{"formula": "TaN (tantalum mononitride)", "sg": "P-6m2", "case": "substitutional germanium on the nitrogen site (Ge_N)", "xc": "RPBE on r2SCAN geometries", "remark": "not checked against measurements; may not be converged with the cell's size", "heat of solution of germanium (references: bulk Ge, N2) [eV]": 6.15}
{"formula": "alpha-quartz silicon dioxide", "sg": "P3221", "case": "germanium–gallium complex (Ge_Si–Ga_Si), charge 0, spin 1/2, about C1 symmetry, nucleus: Si with 4 O at 1.59 to 1.62 Å, 3.52 Å from the atom with the most spin", "xc": "DD-PBE0 on HSE06 geometries", "remark": "HSE06, which gave the structure, may spread the hole too far", "integrated spin magnetization in the atom's Voronoi volume [electrons]": 0.000}
{"formula": "the gas-phase protolysis Nb(CH3)3Cl2 + N2H4 → Nb(NH2NH)(CH3)3Cl + HCl", "xc": "PBE0-D3(BJ)//ωB97X-D3(BJ)", "remark": "the same calculation in ωB97M-V missed its lab check on transition metals' reaction enthalpies", "enthalpy of reaction at 298 K [kJ mol⁻¹]": 10.8}
{"formula": "amorphous In-Ga oxide (In:Ga = 3:1)", "case": "O atom (bonded to 2 In and 2 Ga at 1.91 to 2.24 Å), defect-free, quenched sample 5", "xc": "HSE06 on r2SCAN geometries", "remark": "such values missed their lab check; a learned potential made the glass", "electric quadrupole coupling constant C_Q of the O-17 nucleus [MHz]": -3.19}
{"formula": "amorphous Ga-Zn oxide (Ga:Zn = 2:1)", "case": "O atom (bonded to 2 Ga and 1 Zn; 2.84 Å from the defect) at interstitial H (charge +1; as a hydroxyl; nearest metals Ga at 2.4 Å, Zn at 2.5 Å, Ga at 2.5 Å, Ga at 2.6 Å and Zn at 3.3 Å)", "xc": "HSE06 on r2SCAN geometries", "remark": "such values missed their lab check; a learned potential made the glass; the sign means little, as η is near 1", "electric quadrupole coupling constant C_Q of the O-17 nucleus [MHz]": -4.48}
{"formula": "gaseous AlHMe2", "case": "name: hydridodimethylaluminium (DMAH)", "xc": "binary-encounter-Bethe (BEB) theory on G0W0 levels//ωB97X-D3(BJ)", "remark": "not checked against measurements", "total EI cross section (100 eV) [Å²]": 9.68, "total EI cross section (200 eV) [Å²]": 7.34, "total EI cross section (500 eV) [Å²]": 4.15, "total EI cross section (1000 eV) [Å²]": 2.48}
{"formula": "amorphous In-Ga-O with In:Ga = 1:5", "case": "O atom (bonded to 4 Ga; to 3 Ga without the defect; 3.81 Å from the defect) at an O vacancy holding two H (charge 0; as two H on metals; the missing O was bonded to 3 Ga; nearest metals Ga at 2.0 Å, Ga at 2.1 Å, Ga at 2.5 Å, Ga at 3.4 Å and In at 3.5 Å)", "xc": "r2SCAN", "remark": "such values missed their lab check; a learned potential made the glass", "electric quadrupole coupling constant C_Q of the O-17 nucleus [MHz]": 2.88, "asymmetry parameter η of the electric field gradient tensor": 0.36}
{"formula": "S-for-anion substituted Pca21 ZrO2, 1.56% of the anion sites", "case": "mechanically free, Zr32O63S cell, monodomain, long axis as 1, polarization as 3, sign of P taken from the fluorite reference", "xc": "LDA", "remark": "not checked against measurements", "piezoelectric coefficient d33 [pm/V]": -3.8, "piezoelectric coefficient d31 [pm/V]": -0.6, "piezoelectric coefficient d32 [pm/V]": -2.9, "piezoelectric coefficient d15 [pm/V]": -2.1, "piezoelectric coefficient d24 [pm/V]": 9.2, "d33,f of a substrate-clamped film along the c axis [pm/V]": -5.08}
{"formula": "monoclinic (P21/c) HfO2 with Y on 12.5% of the cation sites and compensating vacancies on 3.12% of the O sites, with the dopants filling adjacent cation planes in turn, normal to the polar phase's b axis", "case": "stress-free, Hf28Y4O62 cell", "xc": "r2SCAN+rVV10", "remark": "not checked against measurements", "mean optical dielectric constant": 4.46}
{"formula": "La interstitial in a-Ti38B25N37", "case": "relaxation started from the biggest holes in the network, averaged over sites", "xc": "RPBE on r2SCAN geometries", "remark": "not checked against measurements; a learned potential made the glass", "E_sol (ref. bulk La) [eV]": -0.01}
{"formula": "aminated monoclinic HfO2(001), with 3.8 bridging NH2 and 3.8 bridging OH per nm²", "case": "N atom (bonded to 2 H and N; accepting an H bond from N, donating an H bond to O) of intact adsorbed N2H4, coverage 0.95 per nm²", "xc": "r2SCAN on r2SCAN+rVV10 geometries", "remark": "the surface is metastable, as it has a lower form", "Bader atomic charge q(N) in the electronic ground state [e]": -0.83, "Bader charge on N in the core-hole state, including the charge of the hole [e]": -0.92, "screening electrons gained by the adsorbate with the core hole (Bader count, which overstates charge transfer)": 0.17}
{"formula": "bare CoSi2(111), ending in a Si-Co-Si trilayer", "case": "surface Co atom (bonded to 7 Si, and to Ti of the adsorbate; 0.7 Å below the adsorbate-free surface's top heavy atom) beside intact adsorbed Ti(OMe)4, coverage 0.91 per nm²", "xc": "r2SCAN ΔSCF on r2SCAN+rVV10 geometries", "remark": "its lab check passed, but had no case like this", "Co 2p3/2 binding energy shift relative to the substrate peak [eV]": 0.31, "initial-state component of the Co 2p3/2 binding energy shift with respect to the substrate line [eV]": 0.31, "final-state term of ΔE_B(Co 2p3/2) relative to the substrate peak [eV]": 0.00}
{"formula": "rutile GeO2", "sg": "P42/mnm", "case": "Mn on Ge's site, charge 0, spin 3/2, about D2h symmetry, nucleus: Ge with 6 O at 1.87 to 1.91 Å, 2.87 Å from the atom with the most spin, mean of 2 alike", "xc": "HSE06", "remark": "the isotropic part lacks core polarization", "smallest-magnitude principal value of the ⁷³Ge hyperfine tensor [MHz]": -5.27, "principal HFCC A(⁷³Ge), intermediate in magnitude [MHz]": -5.31, "principal ⁷³Ge HFCC of greatest magnitude [MHz]": -6.04}
{"formula": "gas-phase proton-transfer reaction W(OH)Br4 + H2O → W(OH)2Br3 + HBr", "xc": "PBE0-D3(BJ)//ωB97X-D3(BJ)", "remark": "the same calculation in ωB97M-V missed its lab check on transition metals' reaction enthalpies; strong spin-orbit coupling is left out", "enthalpy of reaction at 298 K [kJ mol⁻¹]": -0.8}
{"formula": "substitutional W on an Ga site with added H near the amorphous HfO2/amorphous InGaZnO4 interface", "case": "6.1 angstroms inside the InGaZnO4 (amorphous) from interface 1", "xc": "HSE06", "remark": "one site in one model; includes a wider rearrangement of the stack; an unsure charge correction; not checked against measurements", "binding energy E_b referenced to an isolated H atom, positive for a bound state, with the defect charge unchanged at +3 [eV]": 2.15, "binding energy of H relative to a free H atom (positive if bound), Fermi level at the VBM of amorphous InGaZnO4 [eV]": 5.56, "detachment energy of hydrogen as a free atom when the Fermi level lies at midgap of amorphous InGaZnO4 [eV]": 4.24, "H binding energy with E_F at the conduction band edge of a-InGaZnO4 (free-atom reference, positive = bound) [eV]": 2.93}
{"formula": "otherwise clean (110)-oriented InSb surface", "case": "reaction PH3(g) + CH3* → PH2* + CH4(g) (exchange with a surface group; the molecule's H atom bonds to the surface group's C atom, and the rest of the molecule stays on the surface) at a surface In atom, co-adsorbed H on an adjacent Sb, slab supercell with 1.80 nm² surface area per side", "xc": "ωB97M-V//r2SCAN+rVV10", "remark": "not checked against measurements", "forward reaction barrier from the adsorbed state [eV]": 1.40, "apparent barrier referenced to separated reactants [eV]": 0.70, "activation energy of the reverse reaction starting from the adsorbed products [eV]": 1.56}
{"formula": "decomposition of chemisorbed or physisorbed Al(CH3)Cl2 to surface-bound Al(CH3)Cl and Cl on Al/Ru-terminated RuAl(110)", "xc": "r2SCAN+rVV10//rev-vdW-DF2", "remark": "this method puts whole depositions too far uphill; the slab's lower magnetic state isn't used", "energy of reaction with all species adsorbed separately [eV]": -0.03}
{"formula": "amorphous In-Zn-O with In:Zn = 1:1", "case": "O atom (bonded to 2 In and 2 Zn; 3.25 Å from the defect) at interstitial H (charge -1; as a hydroxyl; nearest metals In at 2.6 Å, Zn at 2.6 Å, In at 2.6 Å, In at 2.9 Å and Zn at 2.9 Å)", "xc": "r2SCAN", "remark": "not checked against measurements; a learned potential made the glass; metals trap two of the electrons, and in HSE06 such forms are almost never as stable as charge +1; includes a lasting rearrangement of the glass; without the cell's charged background, about 0.2 eV higher per unit of positive charge; with the core hole its sign may differ", "initial-state chemical shift of the O 1s binding energy from its mean in the defect-free film [eV]": 0.11, "O 1s binding energy shift without final-state effects, relative to the same atom in the absence of the defect [eV]": 0.18}
{"formula": "GaN (gallium(III) nitride)", "case": "manganese–fluorine complex (Mn_Ga–F_N), total spin moment of 4 μB in the +2 charge state and 5 μB in the +1 charge state", "xc": "r2SCAN + one-dimensional multiphonon theory with HSE06 coupling", "remark": "such values missed their lab check badly, and real capture can be far faster", "direct multiphonon-emission cross section for valence-band hole capture at 300 K, q = +1 [cm²]": 1.6e-18}
{"formula": "pristine (10-10)-oriented slab of wurtzite-phase ZnO", "case": "surface O atom (bonded to 3 Zn, and to Al of the adsorbate; 0.2 Å below the adsorbate-free surface's top heavy atom) beside the adsorbed product of the step AlMe2* → AlMe* + Me* (earlier: AlMe3 monomer dissociates at its bond to Me), coverage = 0.75/nm2", "xc": "PBEsol ΔSCF on r2SCAN+rVV10 geometries", "remark": "its lab check passed, but had no case like this; the product may have lower forms", "O 1s binding energy (referenced to the vacuum level of the adsorbate-free surface, calibrated to one measured line) [eV]": 535.40, "O 1s binding energy shift relative to the substrate peak [eV]": -0.21}
{"formula": "the gas-phase abstraction Rh(EtCp)(CO)2 + OH → Rh(cyclo[C(CHCH3)CHCHCHCH])(CO)2 + H2O", "xc": "transition-state theory with Eckart tunneling on r2SCAN-D4//ωB97X-D3(BJ)", "remark": "not checked against measurements; overstated, as the saddle lies below the reactants", "log10 k at 100 °C (high-pressure limit, k in cm³ molecule⁻¹ s⁻¹)": -9.3, "log10 k at 200 °C (high-pressure limit, k in cm³ molecule⁻¹ s⁻¹)": -9.2, "log10 k at 300 °C (high-pressure limit, k in cm³ molecule⁻¹ s⁻¹)": -9.2, "log10 k at 400 °C (high-pressure limit, k in cm³ molecule⁻¹ s⁻¹)": -9.3}
{"formula": "cyclo[C(CHCH)CH(O)CHCHCH]* + * → cyclo[C(CHC)CH(O)CHCHCH]* + H* over Rh(100)", "xc": "harmonic transition-state theory on optB88-vdW//rev-vdW-DF2", "remark": "the same calculation in rev-vdW-DF2 missed its lab check on barriers", "200 °C forward rate constant, log10(k/s⁻¹)": 7.2, "300 °C forward rate constant, log10(k/s⁻¹)": 8.3, "400 °C forward rate constant, log10(k/s⁻¹)": 9.1, "lg(k_rev/s⁻¹) at 300 °C, site-normalised, unit coverages": 7.5}
{"formula": "amorphous Ga-Zn-O with Ga:Zn = 5:1", "case": "O vacancy with one H 2.2 Å away (charge 0; as H on metal; the missing O was bonded to 2 Ga and 1 Zn; the metals nearest to the vacant site are Ga at 1.8 Å, Ga at 2.0 Å, Zn at 2.4 Å, Ga at 3.1 Å and Ga at 3.1 Å)", "xc": "r2SCAN", "remark": "not checked against measurements; a learned potential made the glass; this form is never the stable one in HSE06", "standard deviation of the complete electron paramagnetic resonance line shape from hyperfine coupling to indium, gallium and hydrogen nuclei [mT]": 43.8, "standard deviation of the complete electron paramagnetic resonance line shape from hyperfine coupling to all indium, gallium and hydrogen nuclei but the single largest contributor [mT]": 21.1, "fractional spin participation ratio in a supercell of approximately 170 atoms": 0.046}
{"formula": "formation of Al(N(CH3)2)Cl* and N(CH3)2* from Al(N(CH3)2)2Cl* on the NiAl(100) slab terminated by Al atoms", "xc": "RPBE//rev-vdW-DF2", "remark": "this method puts whole depositions too far uphill", "energy of reaction with all species adsorbed separately [eV]": -0.17}